Hg2MgSe3 (space group Cmc21, orthorhombic); DFT (PBEsol); elastic-constant Debye temperature T_D: 160.1 K
ZnCdMg2Se4 (space group P-4m2, tetragonal); DFT (PBEsol); elastic-constant Debye temperature T_D: 224.6 K
LuGeBi (space group Cmcm, orthorhombic); DFT (PBEsol); elastic-constant Debye temperature T_D: 212.4 K
HgRb2SiSe4 (space group I-42m, tetragonal); HISS; elastic-constant Debye temperature T_D: 154.7 K
Ti2Ag4SeSTe4 (space group Cm, monoclinic); PET-MAD-S 1.6 (machine-learned potential); elastic-constant Debye temperature T_D: 131.8 K
HgSbO2I (space group P21/m, monoclinic); r2SCAN meta-GGA; elastic-constant Debye temperature T_D: 155.4 K
Mg2HgZn2Te5 (space group R3m); DFT (PBEsol); elastic-constant Debye temperature T_D: 176.7 K
ZnCu3MnHf (space group R3m, rhombohedral); MACE-MPA-0 (machine-learned potential) (remark: not the ground state); elastic-constant Debye temperature T_D: 314.4 K
Sn2YLi (space group I4/mmm, tetragonal); DFT (PBEsol); elastic-constant Debye temperature T_D: 232.5 K
Sr3Al2O6 (space group I4/mmm); DFT (PBEsol); elastic-constant Debye temperature T_D: 550.2 K
AgWTaTi (space group P4mm, tetragonal); DFT (PBEsol); elastic-constant Debye temperature T_D: 261.2 K
VTlF6 (space group R-3m, rhombohedral); DFT-LDA; elastic-constant Debye temperature T_D: 203.8 K
PbSnAlNaO6 (space group R3, rhombohedral); DFT (PBEsol); elastic-constant Debye temperature T_D: 473.1 K
AlWS4 (space group C2/m, monoclinic); DFT (PBEsol); elastic-constant Debye temperature T_D: 385.6 K
Ag2ScLaF8 (space group I4/mmm, tetragonal); SevenNet-0 (machine-learned potential); elastic-constant Debye temperature T_D: 262.4 K
IrRuGeSi (space group P4mm, tetragonal); DFT (PBEsol); elastic-constant Debye temperature T_D: 320.7 K
Al2Sc3YN6 (space group P2/m, monoclinic); DFT (PBEsol); elastic-constant Debye temperature T_D: 843.3 K
PdMoHf2 (space group P4/mmm, tetragonal); DFT (PBEsol); elastic-constant Debye temperature T_D: 284.9 K
Al6GaAs5Sb2 (space group R3m, rhombohedral); DFT (PBEsol); elastic-constant Debye temperature T_D: 336.0 K
Ge3CO8 (space group C2, monoclinic); DFT (PBEsol); elastic-constant Debye temperature T_D: 315.3 K
SnZrFeLiO6 (space group R3, rhombohedral); rigid-ion Morse (force field) (remark: not the ground state); elastic-constant Debye temperature T_D: 550.5 K
cotunnite-type PbBr2; r2SCAN meta-GGA; elastic-constant Debye temperature T_D: 115.5 K
CsK2InCl6 (space group R-3); Hartree-Fock; elastic-constant Debye temperature T_D: 158.1 K
AuMoZrHf (space group P4mm, tetragonal); DFT (PBEsol); elastic-constant Debye temperature T_D: 248.0 K
NbTiCN (space group P2/m); DFT (PBEsol); elastic-constant Debye temperature T_D: 824.2 K
Ag2BaSiSe4 (space group I222, orthorhombic); PET-OMat-S (machine-learned potential); elastic-constant Debye temperature T_D: 169.4 K
ZnMgSr2 (space group P4mm, tetragonal); HSE06 hybrid DFT; elastic-constant Debye temperature T_D: 192.6 K
AgPdN2 (space group R-3m, rhombohedral); DFT (PBEsol); elastic-constant Debye temperature T_D: 316.1 K
NiCuGe (space group Amm2); DFT (PBEsol); elastic-constant Debye temperature T_D: 350.8 K
ZnCd5Se4Te2 (space group Cm, monoclinic); DFT (PBEsol); elastic-constant Debye temperature T_D: 181.3 K
BaAs (space group C2/m); DFT (PBEsol); elastic-constant Debye temperature T_D: 191.4 K; average v_F: 2.348 10⁵ m/s
Al2AuTi (space group P4/mmm, tetragonal); HSE06 hybrid DFT; elastic-constant Debye temperature T_D: 402.7 K